Calculated properties

r2SCAN+U gives NiF3 (nickel(III) fluoride) (R-3) a ρ of 4.48 g/cc and an E_hull (compound itself excluded from the hull) of -94 meV/atom.
DFT-r2SCAN gives LiGdH2O (Pnma) a volume of 10.3 Å³/atom.
G0W0@r2SCAN, with the vacuum from r2SCAN gives Na2Th8(CN2)5N8(1015) surface (I4/mmm) (remark: the crystal distorts in a learned potential) an electron affinity from one-shot GW of 2.19 eV and a G0W0 ionization potential of the most stable surface of 4.49 eV.
DFT-r2SCAN predicts that La47ScNi15N (Cm) (remark: the magnetic order is undecided) has a magnetic moment of 0.04 μB/atom.
DFT-HSE06 gives Nb11Mo6ReO48 (P1) a computed bandgap of 1.25 eV.
r2SCAN+rVV10 gives K2Au2TiTe4 (C222) a bulk modulus B of 29 GPa.
DFT-r2SCAN predicts that a (201)-oriented surface of V3O7 (trivanadium heptaoxide) (C2) (remark: perhaps lowered by a distortion) has a γ_surf of 0.30 J/m².
r2SCAN, without spin-orbit coupling, over all directions predicts that BeSiN2 (Pna21) has a conduction-band effective mass of 0.60 mₑ.